First-principles data

ordered Hf$_{0.5}$Zr$_{0.5}$O$_2$ (Cmmm), Ca replacing Zr / r2SCAN meta-GGA / no. of unpaired electrons for defect charge 0 0.0 / no. of unpaired electrons for defect charge -1 1 / no. of unpaired electrons for defect charge -2 0.0
rhombohedral LaAlO$_3$ (R$\bar{3}$c), Be replacing La / r2SCAN meta-GGA / no. of unpaired electrons for defect charge +1 0.0 / no. of unpaired electrons for defect charge 0 1 / no. of unpaired electrons for defect charge -1 0.0
orthorhombic ordered Mg$_{0.5}$Zn$_{0.5}$O (Pmc2$_1$), Cd replacing Mg, alloy with an ordered atomic arrangement / r2SCAN meta-GGA / no. of unpaired electrons for defect charge +1 1 / no. of unpaired electrons for defect charge 0 0.0
alpha-quartz GeO2 (P3121), Se on O's site / r2SCAN meta-GGA (remark: a lower state may be missing) / no. of unpaired electrons for defect charge +4 0.0
ZrSiO4 (I41/amd), Ca on Si's site / r2SCAN meta-GGA / no. of unpaired electrons for defect charge -2 0.0
GaSb-I, Ir replacing Ga / r2SCAN+rVV10 (remark: the spin is unsure) / no. of unpaired electrons for defect charge +1 1 / no. of unpaired electrons for defect charge 0 0.0 / no. of unpaired electrons for defect charge -1 1 / Ir site-projected magnetic moment inside the PAW augmentation sphere, defect charge +1 0.34 μ_B / Ir site-projected magnetic moment inside the PAW augmentation sphere, defect charge -1 0.38 μ_B
tetragonal ordered AlSb$_{0.5}$As$_{0.5}$ (P$\bar{4}$m2), interstitial Fe atom, alloy with an ordered atomic arrangement / r2SCAN+rVV10 (remark: a lower state may be missing) / no. of unpaired electrons for defect charge +1 3 / no. of unpaired electrons for defect charge 0 2 / Fe site-projected magnetic moment inside the PAW augmentation sphere, defect charge +1 2.79 μ_B / Fe site-projected magnetic moment inside the PAW augmentation sphere, defect charge 0 2.26 μ_B
1T-HfS2 (P-3m1), interstitial Pt / r2SCAN+rVV10 (remark: the spin is unsure; a lower state may be missing) / no. of unpaired electrons for defect charge +4 0.0 / no. of unpaired electrons for defect charge +3 1 / no. of unpaired electrons for defect charge 0 0.0 / Pt site-projected magnetic moment inside the PAW augmentation sphere, defect charge +3 0.40 μ_B
triclinic ordered GeSe$_{0.25}$S$_{0.75}$ (P$\bar{1}$), interstitial Cr atom, alloy with an ordered atomic arrangement / r2SCAN+rVV10 (remark: a lower state may be missing) / no. of unpaired electrons for defect charge +3 3 / no. of unpaired electrons for defect charge +2 4 / no. of unpaired electrons for defect charge +1 5 / no. of unpaired electrons for defect charge 0 4 / no. of unpaired electrons for defect charge -1 3 / Cr site-projected magnetic moment inside the PAW augmentation sphere, defect charge +3 2.76 μ_B
MgZn7Se8 (F-43m), interstitial As, an ordered alloy / r2SCAN meta-GGA (remark: the spin is unsure; a lower state may be missing; the guest may have taken a host atom's site) / no. of unpaired electrons for defect charge +3 0.0
α-As$_2$Te$_3$ (C2/m), Pd replacing As, 4i site, CN = 6 (Te), mean d = 2.87 Å / r2SCAN+rVV10 (remark: the spin is unsure) / no. of unpaired electrons for defect charge +1 0.0 / no. of unpaired electrons for defect charge 0 1 / Pd site-projected magnetic moment inside the PAW augmentation sphere, defect charge 0 0.23 μ_B
InAlP2 (P-4m2), vanadium (V, which isn't a vacancy) on In's site / r2SCAN meta-GGA / no. of unpaired electrons for defect charge +1 1 / no. of unpaired electrons for defect charge 0 2 / no. of unpaired electrons for defect charge -1 3 / V site-projected magnetic moment inside the PAW augmentation sphere, defect charge +1 1.21 μ_B / V site-projected magnetic moment inside the PAW augmentation sphere, defect charge 0 1.87 μ_B / V site-projected magnetic moment inside the PAW augmentation sphere, defect charge -1 2.33 μ_B
Al8SbAs7 (F-43m), Mn on Al's site, an ordered alloy, on the 16e site with 3 As + 1 Sb neighbours at a mean 2.49 Å / r2SCAN meta-GGA / no. of unpaired electrons for defect charge 0 4 / no. of unpaired electrons for defect charge -1 5 / Mn site-projected magnetic moment inside the PAW augmentation sphere, defect charge 0 4.01 μ_B / Mn site-projected magnetic moment inside the PAW augmentation sphere, defect charge -1 4.22 μ_B
GaAl7N8 (Cm), Pt on Ga's site, an ordered alloy / r2SCAN meta-GGA (remark: the spin is unsure) / no. of unpaired electrons for defect charge +3 0.0 / no. of unpaired electrons for defect charge +2 1 / no. of unpaired electrons for defect charge +1 2 / no. of unpaired electrons for defect charge 0 3 / no. of unpaired electrons for defect charge -1 2 / no. of unpaired electrons for defect charge -2 1